Relaxed structures from a DFT study of InAs (F-43m); under a constant hydrostatic pressure of 4 GPa, in tension along [100]

They can include metastable forms, forms that only their symmetry keeps from distorting, and reference structures, such as a clean host or a free molecule. Many lattices were held, and may come from another functional.

The crystal (InAs), relaxed in r2SCAN with its tensile strain held at 1% and its other strains free, under a hydrostatic pressure of 4 GPa:
{"group": "I-4m2", "cell": {"a": 4.218, "c": 6.048}, "sites": [["As", "2d", 0, 0.5, 0.75], ["In", "2a", 0, 0, 0]]}

The crystal (InAs), relaxed in r2SCAN with its tensile strain held at 2.5% and its other strains free, under a hydrostatic pressure of 4 GPa:
{"group": "I-4m2", "cell": {"a": 4.194, "c": 6.138}, "sites": [["As", "2d", 0, 0.5, 0.75], ["In", "2a", 0, 0, 0]]}

The crystal (InAs), relaxed in r2SCAN with its tensile strain held at 5% and its other strains free, under a hydrostatic pressure of 4 GPa:
{"group": "I-4m2", "cell": {"a": 4.155, "c": 6.287}, "sites": [["As", "2d", 0, 0.5, 0.75], ["In", "2a", 0, 0, 0]]}

The crystal (InAs), relaxed in r2SCAN with its tensile strain held at 7.5% and its other strains free, under a hydrostatic pressure of 4 GPa:
{"group": "I-4m2", "cell": {"a": 4.119, "c": 6.437}, "sites": [["As", "2d", 0, 0.5, 0.75], ["In", "2a", 0, 0, 0]]}

The crystal (InAs), relaxed in r2SCAN with its tensile strain held at 10% and its other strains free, under a hydrostatic pressure of 4 GPa:
{"group": "I-4m2", "cell": {"a": 4.086, "c": 6.587}, "sites": [["As", "2d", 0, 0.5, 0.75], ["In", "2a", 0, 0, 0]]}

The crystal (InAs), relaxed in r2SCAN with its tensile strain held at 12.5% and its other strains free, under a hydrostatic pressure of 4 GPa:
{"group": "I-4m2", "cell": {"a": 4.055, "c": 6.736}, "sites": [["As", "2d", 0, 0.5, 0.75], ["In", "2a", 0, 0, 0]]}

The crystal (InAs), relaxed in r2SCAN with its tensile strain held at 15% and its other strains free, under a hydrostatic pressure of 4 GPa:
{"group": "I-4m2", "cell": {"a": 4.027, "c": 6.886}, "sites": [["As", "2d", 0, 0.5, 0.75], ["In", "2a", 0, 0, 0]]}

The crystal (InAs), relaxed in r2SCAN with its tensile strain held at 17.5% and its other strains free, under a hydrostatic pressure of 4 GPa:
{"group": "I-4m2", "cell": {"a": 4.001, "c": 7.036}, "sites": [["As", "2d", 0, 0.5, 0.75], ["In", "2a", 0, 0, 0]]}

The crystal (InAs), relaxed in r2SCAN with its tensile strain held at 20% and its other strains free, under a hydrostatic pressure of 4 GPa:
{"group": "I-4m2", "cell": {"a": 3.976, "c": 7.185}, "sites": [["As", "2d", 0, 0.5, 0.75], ["In", "2a", 0, 0, 0]]}

The crystal (InAs), relaxed in r2SCAN with its tensile strain held at 22.5% and its other strains free, under a hydrostatic pressure of 4 GPa:
{"group": "I-4m2", "cell": {"a": 3.95, "c": 7.335}, "sites": [["As", "2d", 0, 0.5, 0.75], ["In", "2a", 0, 0, 0]]}

The crystal (InAs), relaxed in r2SCAN with its tensile strain held at 25% and its other strains free, under a hydrostatic pressure of 4 GPa:
{"group": "I-4m2", "cell": {"a": 3.925, "c": 7.485}, "sites": [["As", "2d", 0, 0.5, 0.75], ["In", "2a", 0, 0, 0]]}

The crystal (InAs), relaxed in r2SCAN with its tensile strain held at 27.5% and its other strains free, under a hydrostatic pressure of 4 GPa:
{"group": "I-4m2", "cell": {"a": 3.895, "c": 7.634}, "sites": [["As", "2d", 0, 0.5, 0.75], ["In", "2a", 0, 0, 0]]}

The crystal (InAs), relaxed in r2SCAN with its tensile strain held at 32.5% and its other strains free, under a hydrostatic pressure of 4 GPa:
{"group": "I-4m2", "cell": {"a": 3.819, "c": 7.934}, "sites": [["As", "2d", 0, 0.5, 0.75], ["In", "2a", 0, 0, 0]]}

The crystal (InAs), relaxed in r2SCAN with its tensile strain held at 35% and its other strains free, under a hydrostatic pressure of 4 GPa:
{"group": "I-4m2", "cell": {"a": 3.759, "c": 8.084}, "sites": [["As", "2d", 0, 0.5, 0.75], ["In", "2a", 0, 0, 0]]}

The crystal (InAs), relaxed in r2SCAN with its tensile strain held at 30% and its other strains free, under a hydrostatic pressure of 4 GPa:
{"group": "I-4m2", "cell": {"a": 3.859, "c": 7.784}, "sites": [["As", "2d", 0, 0.5, 0.75], ["In", "2a", 0, 0, 0]]}

The crystal (InAs), relaxed in PBEsol with its tensile strain held at 1% and its other strains free, under a hydrostatic pressure of 4 GPa:
{"group": "I-4m2", "cell": {"a": 4.2, "c": 6.022}, "sites": [["As", "2d", 0, 0.5, 0.75], ["In", "2a", 0, 0, 0]]}

The crystal (InAs), relaxed in PBEsol with its tensile strain held at 2.5% and its other strains free, under a hydrostatic pressure of 4 GPa:
{"group": "I-4m2", "cell": {"a": 4.175, "c": 6.112}, "sites": [["As", "2d", 0, 0.5, 0.75], ["In", "2a", 0, 0, 0]]}

The crystal (InAs), relaxed in PBEsol with its tensile strain held at 5% and its other strains free, under a hydrostatic pressure of 4 GPa:
{"group": "I-4m2", "cell": {"a": 4.136, "c": 6.261}, "sites": [["As", "2d", 0, 0.5, 0.75], ["In", "2a", 0, 0, 0]]}

The crystal (InAs), relaxed in PBEsol with its tensile strain held at 7.5% and its other strains free, under a hydrostatic pressure of 4 GPa:
{"group": "I-4m2", "cell": {"a": 4.099, "c": 6.41}, "sites": [["As", "2d", 0, 0.5, 0.75], ["In", "2a", 0, 0, 0]]}

The crystal (InAs), relaxed in PBEsol with its tensile strain held at 10% and its other strains free, under a hydrostatic pressure of 4 GPa:
{"group": "I-4m2", "cell": {"a": 4.064, "c": 6.559}, "sites": [["As", "2d", 0, 0.5, 0.75], ["In", "2a", 0, 0, 0]]}

The crystal (InAs), relaxed in PBEsol with its tensile strain held at 12.5% and its other strains free, under a hydrostatic pressure of 4 GPa:
{"group": "I-4m2", "cell": {"a": 4.033, "c": 6.708}, "sites": [["As", "2d", 0, 0.5, 0.75], ["In", "2a", 0, 0, 0]]}

The crystal (InAs), relaxed in PBEsol with its tensile strain held at 15% and its other strains free, under a hydrostatic pressure of 4 GPa:
{"group": "I-4m2", "cell": {"a": 4.004, "c": 6.857}, "sites": [["As", "2d", 0, 0.5, 0.75], ["In", "2a", 0, 0, 0]]}

The crystal (InAs), relaxed in PBEsol with its tensile strain held at 17.5% and its other strains free, under a hydrostatic pressure of 4 GPa:
{"group": "I-4m2", "cell": {"a": 3.974, "c": 7.006}, "sites": [["As", "2d", 0, 0.5, 0.75], ["In", "2a", 0, 0, 0]]}

The crystal (InAs), relaxed in PBEsol with its tensile strain held at 20% and its other strains free, under a hydrostatic pressure of 4 GPa:
{"group": "I-4m2", "cell": {"a": 3.943, "c": 7.155}, "sites": [["As", "2d", 0, 0.5, 0.75], ["In", "2a", 0, 0, 0]]}

The crystal (InAs), relaxed in PBEsol with its tensile strain held at 22.5% and its other strains free, under a hydrostatic pressure of 4 GPa:
{"group": "I-4m2", "cell": {"a": 3.911, "c": 7.304}, "sites": [["As", "2d", 0, 0.5, 0.75], ["In", "2a", 0, 0, 0]]}

The crystal (InAs), relaxed in PBEsol with its tensile strain held at 25% and its other strains free, under a hydrostatic pressure of 4 GPa:
{"group": "I-4m2", "cell": {"a": 3.875, "c": 7.453}, "sites": [["As", "2d", 0, 0.5, 0.75], ["In", "2a", 0, 0, 0]]}

The crystal (InAs), relaxed in PBEsol with its tensile strain held at 30% and its other strains free, under a hydrostatic pressure of 4 GPa:
{"group": "I-4m2", "cell": {"a": 3.791, "c": 7.751}, "sites": [["As", "2d", 0, 0.5, 0.75], ["In", "2a", 0, 0, 0]]}

The crystal (InAs), relaxed in PBEsol with its tensile strain held at 27.5% and its other strains free, under a hydrostatic pressure of 4 GPa:
{"group": "I-4m2", "cell": {"a": 3.839, "c": 7.602}, "sites": [["As", "2d", 0, 0.5, 0.75], ["In", "2a", 0, 0, 0]]}

The crystal (InAs), relaxed in RPBE with its tensile strain held at 1% and its other strains free, under a hydrostatic pressure of 4 GPa:
{"group": "I-4m2", "cell": {"a": 4.296, "c": 6.159}, "sites": [["As", "2d", 0, 0.5, 0.75], ["In", "2a", 0, 0, 0]]}

The crystal (InAs), relaxed in RPBE with its tensile strain held at 2.5% and its other strains free, under a hydrostatic pressure of 4 GPa:
{"group": "I-4m2", "cell": {"a": 4.271, "c": 6.251}, "sites": [["As", "2d", 0, 0.5, 0.75], ["In", "2a", 0, 0, 0]]}

The crystal (InAs), relaxed in RPBE with its tensile strain held at 5% and its other strains free, under a hydrostatic pressure of 4 GPa:
{"group": "I-4m2", "cell": {"a": 4.233, "c": 6.403}, "sites": [["As", "2d", 0, 0.5, 0.75], ["In", "2a", 0, 0, 0]]}

The crystal (InAs), relaxed in RPBE with its tensile strain held at 7.5% and its other strains free, under a hydrostatic pressure of 4 GPa:
{"group": "I-4m2", "cell": {"a": 4.199, "c": 6.555}, "sites": [["As", "2d", 0, 0.5, 0.75], ["In", "2a", 0, 0, 0]]}

The crystal (InAs), relaxed in RPBE with its tensile strain held at 10% and its other strains free, under a hydrostatic pressure of 4 GPa:
{"group": "I-4m2", "cell": {"a": 4.165, "c": 6.708}, "sites": [["As", "2d", 0, 0.5, 0.75], ["In", "2a", 0, 0, 0]]}

The crystal (InAs), relaxed in RPBE with its tensile strain held at 12.5% and its other strains free, under a hydrostatic pressure of 4 GPa:
{"group": "I-4m2", "cell": {"a": 4.135, "c": 6.86}, "sites": [["As", "2d", 0, 0.5, 0.75], ["In", "2a", 0, 0, 0]]}

The crystal (InAs), relaxed in RPBE with its tensile strain held at 15% and its other strains free, under a hydrostatic pressure of 4 GPa:
{"group": "I-4m2", "cell": {"a": 4.107, "c": 7.013}, "sites": [["As", "2d", 0, 0.5, 0.75], ["In", "2a", 0, 0, 0]]}

The crystal (InAs), relaxed in RPBE with its tensile strain held at 17.5% and its other strains free, under a hydrostatic pressure of 4 GPa:
{"group": "I-4m2", "cell": {"a": 4.08, "c": 7.165}, "sites": [["As", "2d", 0, 0.5, 0.75], ["In", "2a", 0, 0, 0]]}

The crystal (InAs), relaxed in RPBE with its tensile strain held at 20% and its other strains free, under a hydrostatic pressure of 4 GPa:
{"group": "I-4m2", "cell": {"a": 4.053, "c": 7.318}, "sites": [["As", "2d", 0, 0.5, 0.75], ["In", "2a", 0, 0, 0]]}

The crystal (InAs), relaxed in RPBE with its tensile strain held at 22.5% and its other strains free, under a hydrostatic pressure of 4 GPa:
{"group": "I-4m2", "cell": {"a": 4.023, "c": 7.47}, "sites": [["As", "2d", 0, 0.5, 0.75], ["In", "2a", 0, 0, 0]]}

The crystal (InAs), relaxed in RPBE with its tensile strain held at 25% and its other strains free, under a hydrostatic pressure of 4 GPa:
{"group": "I-4m2", "cell": {"a": 3.994, "c": 7.623}, "sites": [["As", "2d", 0, 0.5, 0.75], ["In", "2a", 0, 0, 0]]}

The crystal (InAs), relaxed in RPBE with its tensile strain held at 27.5% and its other strains free, under a hydrostatic pressure of 4 GPa:
{"group": "I-4m2", "cell": {"a": 3.958, "c": 7.775}, "sites": [["As", "2d", 0, 0.5, 0.75], ["In", "2a", 0, 0, 0]]}

The crystal (InAs), relaxed in RPBE with its tensile strain held at 32.5% and its other strains free, under a hydrostatic pressure of 4 GPa:
{"group": "I-4m2", "cell": {"a": 3.872, "c": 8.08}, "sites": [["As", "2d", 0, 0.5, 0.75], ["In", "2a", 0, 0, 0]]}

The crystal (InAs), relaxed in RPBE with its tensile strain held at 31.25% and its other strains free, under a hydrostatic pressure of 4 GPa:
{"group": "I-4m2", "cell": {"a": 3.902, "c": 8.004}, "sites": [["As", "2d", 0, 0.5, 0.75], ["In", "2a", 0, 0, 0]]}

The crystal (InAs), relaxed in RPBE with its tensile strain held at 30% and its other strains free, under a hydrostatic pressure of 4 GPa:
{"group": "I-4m2", "cell": {"a": 3.922, "c": 7.928}, "sites": [["As", "2d", 0, 0.5, 0.75], ["In", "2a", 0, 0, 0]]}
